* Ti2MoCu (P4/mmm, tetragonal), spin-orbit: if heavy: anisotropic Eliashberg theory in r²SCAN anisotropic Eliashberg Tc with the r2SCAN functional (incl. SOC correction, if any) 4.3 K
* Lu2Bi2Ti3O12 (P21/c, monoclinic): r²SCAN+U density 7.92 g/cm³, E_hull (compound itself excluded from the hull) -3 meV/atom